DFT results

1. CdHf2N [P63/mmc, no. 194], (0001) facet: r2SCAN surface formation energy 1.59 J/m²
2. Zr3As [P42/n], (110) surface: r2SCAN surface formation energy 1.67 J/m²
3. perovskite NbCaO3, (1 0 0) facet: r2SCAN surface formation energy 1.43 J/m²
4. RhZr2Ge2 [C2/m, no. 12], (0 0 1) facet: r2SCAN surface formation energy 1.72 J/m²